First-principles data

According to r²SCAN, Ga2RhSr6 [No. 157] has a DOS near EF (about ±0.4 eV) of 0.681 states/eV per atom.